Calculated properties

Crystal & Symmetry & System & Method & Result & experimental value \\
\hline
InGaSbBi & R3m & - & GGA-PBEsol & lattice constant a 4.527 Å; unit-cell edge length c 22.43 Å; density 6.449 g cm⁻³; mean NN distance 2.755 Å; shortest interatomic distance 2.729 Å & - \\
Ti2VC3 & Immm & - & GGA-PBEsol & lattice constant a 2.990 Å; cell length b 4.232 Å; unit-cell edge length c 8.987 Å; density 5.337 g cm⁻³; mean NN distance 2.104 Å; shortest interatomic distance 2.091 Å & - \\
ilmenite-type ZnSnO3 & R-3 & In at the Sn position, 1 in 8 & GGA-PBE & lattice constant a 5.384 Å; unit-cell edge length c 14.28 Å; mean dopant–neighbour distance over the 6 closest atoms 2.204 Å; change in cell volume per atom 0.077 % & - \\
TiAl & C2/m & Mg at the Ti position, 1 in 18 & r²SCAN & lattice constant a 10.12 Å; cell length b 2.957 Å; unit-cell edge length c 4.757 Å; mean dopant–neighbour distance over the 12 closest atoms 2.880 Å; change in cell volume per atom 0.654 % & - \\
SrPd2Ge2 & Fmmm & - & r²SCAN & lattice constant a 6.211 Å; cell length b 6.220 Å; unit-cell edge length c 10.31 Å; density 7.433 g cm⁻³; mean NN distance 2.696 Å; mean interatomic distance between palladium and its 4 nearest neighbouring atoms 2.525 Å & - \\
MnMoN2 & P6_3/mmc & - & LDA & lattice constant a 2.799 Å; unit-cell edge length c 10.38 Å; density 8.440 g cm⁻³; mean NN distance 2.052 Å; shortest interatomic distance 2.031 Å & - \\
MoSSe & Cm & I at the S position (site 4 of 4), 1 in 8 & PBE+D3(BJ) & lattice constant a 25.95 Å; cell length b 3.230 Å; unit-cell edge length c 5.597 Å; mean dopant–neighbour distance over the 3 closest atoms 2.767 Å; change in cell volume per atom 3.240 % & - \\
anatase-type ZrO2 & I4_1/amd & - & GGA-PBEsol & lattice constant a 4.001 Å; unit-cell edge length c 10.66 Å & - \\
InAlPSb & P3m1 & Mg substituting for In, 11.1% Mg & GGA-PBE & lattice constant a 4.208 Å; unit-cell edge length c 7.197 Å; mean dopant–neighbour distance over the 4 closest atoms 2.662 Å; change in cell volume per atom -1.286 % & - \\
In3GaN4 & Pm & - & GGA-PBE & lattice constant a 5.647 Å; cell length b 3.477 Å; unit-cell edge length c 6.053 Å; density 6.569 g cm⁻³; mean NN distance 2.073 Å; mean interatomic distance between gallium and its 4 nearest neighbouring atoms 2.017 Å & - \\
cubic SnP & - & - & GGA-PBE & lattice constant a 5.596 Å & a = 5.536 Å (NaCl type) \\
TaNbRu2 & P4/mmm & - & GGA-PBEsol & lattice constant a 3.020 Å; unit-cell edge length c 6.829 Å; density 12.69 g cm⁻³; mean NN distance 2.698 Å; shortest interatomic distance 2.660 Å & - \\
Ga3As2Sb & P3m1 & - & GGA-PBE & lattice constant a 4.181 Å; unit-cell edge length c 20.48 Å & - \\
Zn8S7Se & P3m1 & Cl substituting for S (site 2 of 7), 4.76% Cl & GGA-PBEsol & lattice constant a 3.832 Å; unit-cell edge length c 25.07 Å; mean dopant–neighbour distance over the 4 closest atoms 2.530 Å; change in cell volume per atom 1.596 % & - \\
SiO2 & C2 & - & GGA-PBEsol & lattice constant a 6.858 Å; cell length b 7.670 Å; unit-cell edge length c 6.772 Å & - \\
HfTaSi & Fmmm & Nb substituting for Ta, 12.5% Nb & GGA-PBE & lattice constant a 5.162 Å; cell length b 8.819 Å; unit-cell edge length c 9.121 Å; mean dopant–neighbour distance over the 15 closest atoms 3.096 Å; change in cell volume per atom 0.089 % & - \\